Computed values

| crystal | symmetry | system | theory | remark | result |
|---|---|---|---|---|---|
| gas-phase MoO2I2 + (CH3)3CNH2 ⟶ MoO2((CH3)3CNH)I + HI | - | - | ωB97M-V//ωB97X-D3(BJ) | - | Eckart-barrier tunneling enhancement factor at the highest saddle point at 100 °C 1.8; Eckart-barrier tunneling enhancement factor at the highest saddle point at 200 °C 1.4; Eckart-barrier tunneling enhancement factor at the highest saddle point at 300 °C 1.3; Eckart-barrier tunneling enhancement factor at the highest saddle point at 400 °C 1.2 |
| gaseous Ni(OH)(iPr-amd) | - | name: (N,N'-diisopropylacetamidinato)(hydroxo)nickel | G0W0@ωB97X-D3(BJ)//ωB97X-D3(BJ) | not checked against measurements | IE of occupied level 37, numbered from the top with degenerate levels merged 15.5 eV; IE of occupied level 38, numbered from the top with degenerate levels merged 16.3 eV; IE of occupied level 39, numbered from the top with degenerate levels merged 16.4 eV; IE of occupied level 40, numbered from the top with degenerate levels merged 16.9 eV; IE of occupied level 41, numbered from the top with degenerate levels merged 17.5 eV; IE of occupied level 42, numbered from the top with degenerate levels merged 18.9 eV |
| RhSi | Pnma, orthorhombic | Pd diffusing by the vacancy mechanism, Rh sublattice, paired with V_Rh, lattice parameters b < a < c | r2SCAN meta-GGA | this method missed its lab check; an upper bound | activation energy of diffusion at a fixed vacancy concentration 2.90 eV |
| Hf | P63/mmc | As on Hf's site at the I2 stacking fault on (0001) | RPBE on r2SCAN geometries | not checked against measurements | E_seg at the site nearest the fault plane, negative for binding -0.431 eV |
| cyclo[CHCHCHCHCHCHCHCH]/η2-CuAl(001), Al/Cu termination, axes b < c < a | - | - | r2SCAN+rVV10//rev-vdW-DF2 | the same calculation in rev-vdW-DF2 missed its lab check on binding energies | ΔG of adsorption at 200 °C and a pressure of 10 Pa, harmonic adsorbate model -1.32 eV; ΔG of adsorption at 300 °C and a pressure of 10 Pa, harmonic adsorbate model -1.05 eV; ΔG of adsorption at 400 °C and a pressure of 10 Pa, harmonic adsorbate model -0.77 eV |
| α-cristobalite SiO2(101) at a hydroxyl coverage of 4.9 nm⁻² (one OH per silanol Si) | - | reaction O-Si(SiCl3)(OH)2* + H2O → O-Si(OH)3* + SiHCl3 (co-reactant's ligand exchange; following O-H* + Si2Cl6 → O-Si(SiCl3)Cl2* + HCl and then O-Si(SiCl3)Cl2* + H2O → O-Si(SiCl3)Cl(OH)* + HCl and then O-Si(SiCl3)Cl(OH)* + H2O → O-Si(SiCl3)(OH)2* + HCl; the grafted Si is bonded to one O of the surface; SiCl3 = trichlorosilyl), lateral cell size 1.63 nm² | HSE06-D3(BJ)//r2SCAN+rVV10 with a ωB97M-V cluster correction | not checked against measurements | reactant adsorption energy (negative if bound) -0.77 eV; E(separated products) − E(separated reactants) -1.01 eV; pre-desorption reaction energy E_rxn (vs. separated reactants) -1.63 eV; desorption energy E_des of the gaseous product 0.62 eV |
| a-In–Ga–Zn–O with cation ratio In:Ga:Zn = 5:1:6 | - | Zn atom (neighbours O at 1.93, 1.96, 2.02 and 2.07 Å; nearest metal In at 2.86 Å; 4.72 Å from the defect) at an O vacancy with one H 2.4 Å away (charge 0; as H on metal; the missing O was bonded to 2 In and 2 Zn; the metals nearest to the vacant site are In at 1.8 Å, In at 2.0 Å, In at 2.5 Å, Zn at 2.5 Å and Zn at 2.8 Å) | HSE06 on r2SCAN geometries | a learned potential made the glass; it may ionize in a larger cell; this form is never the stable one in HSE06 | s-channel spin population in the atom's projector augmented-wave sphere 0.003 electrons; p-orbital spin population in the atom's PAW sphere 0.002 electrons; d-projected spin population within the atomic PAW sphere 0.001 electrons |
| monoclinic HfO2(001) ALD starting surface with 7.6 bridging hydroxyls (OH) per nm² | - | reaction O-H* + Ta(NMe2)5 → O-Ta(NMe2)4* + HNMe2 (first ligand exchange), lateral cell area of 1.06 nm² | ωB97M-V//r2SCAN+rVV10 | r2SCAN+rVV10 missed its lab check on barriers; the path ends above the lowest product, and the step's own rise may be far lower | energetic span of the reaction path, desorption included (largest rise from any state to a later one) 0.23 eV |
| gas-phase dissociative electron attachment e⁻ + MgCp(SiMe3) → Mg(SiMe3)⁻ + Cp | - | - | ωB97M-V//ωB97X-D3(BJ) | not checked against measurements | thermochemical threshold at 0 K 2.71 eV |
| polar Pca2_1 ZrO2(001) slab between the Ti faces of two TiN(111) electrodes shorted together | - | 8 cation planes thick, rock-salt TiN strained to fit the film, abrupt single-domain model, polarization counted from cubic fluorite, with 1/2 N added for each outermost cation at its top interface, at the top electrode | spin-polarized r2SCAN+rVV10 on geometries relaxed without spin | the same calculation in r2SCAN+rVV10 missed its lab check; a band edge is near the Fermi level in r2SCAN+rVV10, so carriers may spill into the film; electrons in the film probably pin an interface's barrier; includes any change in the interface's bonding | n-type SBH difference between polarization states (away from minus toward the electrode) 0.41 eV |
| 4H-SiC | P63mc | B on C's site next to P on C's site, 4H polytype, charge +1, spin 1/2, on the quasi-cubic site of C and the quasi-cubic site of C, about C1 symmetry, nucleus: C with 4 Si at 1.88 to 1.90 Å, 3.07 Å from the atom with the most spin | r2SCAN on HSE06 geometries | - | site spin magnetisation (Voronoi-cell integration) 0.073 electrons |
| interstitially incorporated Co in amorphous GeSe | - | net charge +1, mean of the cells | r2SCAN meta-GGA | a learned potential made the glass | Bader net charge q_B of Co at the top of the migration barrier 0.39 e; M_tot (migration transition state) 1 Bohr magnetons; d_min(Co–X), X = any atom, migration saddle point 2.36 Å; E_strain of the glass (transition state of migration) 1.41 eV |
| 4H-SiC slab with SiO2-covered polar surfaces | - | C atom (bonded to 1 P at 1.82 Å and 3 Si at 1.89 to 1.98 Å; bonded to the added P; 1.3 Å into the 4H-SiC from the interface at the Si face (0001) of 4H-SiC) at a Si dangling bond (backed by three C) with P in place of the Si (charge +1; spin moment 1 μB; 0.9 Å into the 4H-SiC from the interface at the Si face (0001) of 4H-SiC) in a stack | HSE06 hybrid DFT | one small model of the interface | ground-state intrinsic atomic orbital charge q_IAO of C -0.96 e |
| Si(100)-(2×1), with one H on each dimer atom | - | band of the skeletal bend at Si bonded to C, two O and Si (mixed with the Si-Si stretch of Si bonded to C, two O and Si; the highest in wavenumber of 3 such; one mode per cell) at the reacting site after the step Si-H* + SiPh(OMe)3 → Si-SiPh(OMe)2* + MeOH, 1.2 nm² cell | r2SCAN+rVV10 | not checked against measurements; the product may have lower forms | integrated IR absorption intensity per cell, polarised along the surface normal 50 km/mol |
| a single Au adatom at an A step (with a square microfacet) of Zn(0001) | - | - | DFT (PBEsol) | the same calculation in r2SCAN+rVV10 missed its lab check on metal adatoms | adsorption energy at the step foot, relative to the free atom (negative = bound) -3.828 eV |
| S in place of one Si atom 5.0 Å below the Si/Ti-terminated TiSi(210) surface | - | axes b < c < a | rev-vdW-DF2 | this method missed its lab check on pure metals | energy to replace one silicon atom with sulfur, using gaseous H2S minus H2 as the source and solid silicon as the sink -0.03 eV |
| hafnon (HfSiO4) | - | La replacing Hf neighboring F replacing O, ground-state configuration in each charge state | HSEsol | not checked against measurements | (+/0) charge transition level above the VBM 0.25 eV; pressure coefficient of ε(+1/0) − E_V -5 meV/GPa; pressure coefficient of the depth of the (+1/0) charge transition level below the conduction band edge 28 meV/GPa |
| amorphous InGaZnO4 with 6.9 OH groups per square nanometer | - | reaction O-BCl2* + H2O → O-BCl(OH)* + HCl (co-reactant's ligand exchange; following O-H* + BCl3 → O-BCl2* + HCl; the grafted B is bonded to one O and one OH of the surface), lateral cell area of 1.16 nm² | rev-vdW-DF2//r2SCAN+rVV10 | not checked against measurements; one patch of a glass that a learned potential made; the starting surface has a lower form | reaction energy from separated reactants to separated products, best site found -0.35 eV |
| the third transition state in the aqueous cleavage of the Si-N bond of Si(OH)3-NHSiH3 (a cluster model of silicon nitride) by HF2⁻ | - | no further explicit waters, etchant at 1 mol/L, associative path; at this point: Si-N breaks | ωB97M-V/SMD//B3LYP-D4 | - | Wiberg bond index of the Si–N bond to the leaving group 0.10; IAO charge on the central Si atom 1.96 e; intrinsic atomic orbital (IAO) charge of the departing nitrogen -1.02 e |
| Ge4SeS3 | P-1, triclinic | In replacing Ge, atomically ordered alloy, substitution at the 2i Wyckoff site, 3 neighbouring S atoms, average site–S distance 2.44 Å | r2SCAN+rVV10 with HSE06 band edges | this method missed its lab check on levels | ZPL position for electron capture by a center of charge 0 1.01 eV; E_rel (e⁻ capture at q = 0) 0.23 eV; mean phonon energy E_ph for capture of an electron by the 0 charge state 26 meV; Huang–Rhys factor S (lower bound, electron capture, q = 0) 8.6; classical nonradiative multiphonon (NMP) barrier for electron capture in charge state 0 0.67 eV; full width at half maximum of the emission band at 300 K for electron capture at charge 0 0.27 eV |
| amorphous In-Ga oxide (In:Ga = 2:1) | - | O atom (neighbours Ga at 1.89 Å (which has 4 O), Ga at 1.95 Å (5 O), In at 2.11 Å (6 O)), defect-free, quenched sample 8, 1 eV broadening, energy scale calibrated to ZnO's measured peak | LAK with a full core hole on r2SCAN geometries | such values missed their lab check; a learned potential made the glass | O K-edge absorption onset at a cross section of 0.25 Mb 532.87 eV; center of mass of the O K-edge XAS spectrum between 528 and 548 eV 538.51 eV; O K-edge XANES peak energy (peak 1 of 2) 535.1 eV; O K-edge photoabsorption peak location (no. 2 of 2) 546.4 eV |
| crystalline AlAs (F-43m) containing 6.25 O_As impurities per hundred As sites (1.4×10²¹ cm⁻³) | - | ordered neutral dopants, r2SCAN lattice parameters of the pristine host, site symmetry 3m, spin-orbit coupling neglected | r2SCAN meta-GGA | not checked against measurements | calculated average energy above E_v of the dopant-induced gap band in the majority-spin channel 0.99 eV; calculated E_bottom(in-gap impurity band, majority spin) − E_V 0.58 eV; calculated top of the spin-up (majority) in-gap impurity band, referenced to the valence band top 1.07 eV; proportion of majority-spin in-gap impurity band states occupied by electrons 100 %; projection of the spin-up (majority) in-gap impurity band onto the O atom 13 %; degree of localisation of the majority-spin in-gap impurity band on the atoms neighbouring O 35 % |
| HfO2 + 6.25 at.% Nd (cation basis), orthorhombic Pbca, antipolar, with 1.56% of O sites empty to balance the dopant charge | - | Hf30Nd2O63 SQS supercell, one configuration, matched to the polar phase's (001) plane at 0% biaxial strain, own lowest-energy orientation | HSE06 on r2SCAN+rVV10 geometries | not checked against measurements | energy relative to the polar o-phase (Pca2_1) film -11.1 meV per formula unit |
| Hf(HCl)Cp2NCl adsorbed on Hf/N-terminated HfN(100) | - | - | rev-vdW-DF2 | some starts fell apart, so it may be short-lived | net atoms-in-molecules (AIM) charge of the adsorbate -1.31 e; Δφ on adsorption at 1.54 nm² per adsorbate 0.25 eV; highest adsorbate normal-mode frequency (harmonic approximation) 3160 cm⁻¹ |
| homogeneous gas-phase protolytic reaction between SiCl3OCH3 and CH3OH producing SiCl2(OCH3)2 and HCl | - | - | transition-state theory with Eckart tunneling on ωB97M-V//ωB97X-D3(BJ) | this method missed its lab check on rates | log₁₀ of the second-order rate constant (cm³ molecule⁻¹ s⁻¹) in the infinite-pressure limit at 100 °C -23.5; log₁₀ of the second-order rate constant (cm³ molecule⁻¹ s⁻¹) in the infinite-pressure limit at 200 °C -21.8; log₁₀ of the second-order rate constant (cm³ molecule⁻¹ s⁻¹) in the infinite-pressure limit at 300 °C -20.6; log₁₀ of the second-order rate constant (cm³ molecule⁻¹ s⁻¹) in the infinite-pressure limit at 400 °C -19.7 |
| La2O3 bulk phase | P-3m1 | etch reaction 1/2 La2O3(s) + 3 Hacnac(g) → La(acnac)3(g) + 1.5 H2O(g) (acnac = 4-iminopent-2-en-2-olate) | rev-vdW-DF2//r2SCAN+rVV10 | only r2SCAN+rVV10 has a lab check's verdict | net reaction energy per atom removed 0.85 eV |
| a-In–Ga–Zn–O with cation ratio In:Ga:Zn = 3:2:1 | - | O atom (bonded to 1 In and 2 Ga; 3.82 Å from the defect) at interstitial H (charge -1; as a hydroxyl; nearest metals Zn at 2.4 Å, Ga at 2.4 Å, Ga at 2.5 Å, Ga at 2.7 Å and In at 2.9 Å) | r2SCAN meta-GGA | such values missed their lab check; a learned potential made the glass; metals trap two of the electrons, and in HSE06 such forms are almost never as stable as charge +1; includes a lasting rearrangement of the glass | nuclear quadrupole coupling constant C_Q of ¹⁷O 5.48 MHz; electric-field-gradient (EFG) asymmetry η 0.39 |
| a single Au adatom on Al(111) under 1.5% of biaxial compression | - | - | transition-state theory on PBEsol with r2SCAN+rVV10's prefactor | not checked against measurements; only a scale, as the barrier is under 3 kT | rate constant k_hop(100 °C) per path, easiest direction 7.2e+10 s⁻¹; rate constant k_hop(250 °C) per path, easiest direction 1.7e+11 s⁻¹; rate constant k_hop(400 °C) per path, easiest direction 2.7e+11 s⁻¹ |
| β-Si3N4(0001) with 6.0 NH2 and 6.0 NH per nm² | - | reaction N-H* + B(OMe)3 → N-B(OMe)2* + MeOH (first ligand exchange), 1.50 nm² cell | transition-state theory on r2SCAN+rVV10 | this method missed its lab check on barriers | log10 of the first-order rate constant in s⁻¹ for barrier crossing from the adsorbed state at 100 °C -2.2; log10 of the first-order rate constant in s⁻¹ for barrier crossing from the adsorbed state at 200 °C 0.7; log10 of the first-order rate constant in s⁻¹ for barrier crossing from the adsorbed state at 300 °C 2.6; log10 of the first-order rate constant in s⁻¹ for barrier crossing from the adsorbed state at 400 °C 3.9 |
| a-Al2O3 on a-SiO2 | - | O atom (bonded to 2 Si at 1.61 to 1.62 Å with an angle of 122°; 3.4 Å from the defect's centre; 1.7 Å into the amorphous SiO2 from the interface) at interstitial H (charge -1; 3.8 Å into the amorphous SiO2 from the interface) in a stack | PBEsol ΔSCF on HSE06 geometries | atoms' shifts narrowly missed their lab check; one small model of the interface; atoms move off their sites; not converged with the cell's size | O 1s core-level shift relative to the same atom in the defect-free structure -0.62 eV; initial-state term of ΔE_B(O 1s) relative to the same atom in the defect-free model -0.61 eV |
| gas-phase ion-pair formation e⁻ + MgPhCl → MgCl⁻ + Ph⁺ + e⁻ | - | - | r2SCAN-D4//ωB97X-D3(BJ) | not checked against measurements | thermochemical threshold at 0 K 9.62 eV |
| amorphous In-Zn-O with In:Zn = 2:1 | - | In atom (bonded to 6 O; 3.46 Å from the defect) at an O vacancy (charge +2; the missing O was bonded to 3 In; nearest metals In at 2.4 Å, In at 2.5 Å, Zn at 2.8 Å, In at 3.2 Å and In at 3.4 Å) | r2SCAN meta-GGA | such values missed their lab check, which had only other elements; a learned potential made the glass | ¹¹⁵In quadrupolar coupling constant C_Q -146 MHz; electric-field-gradient (EFG) asymmetry η 0.72 |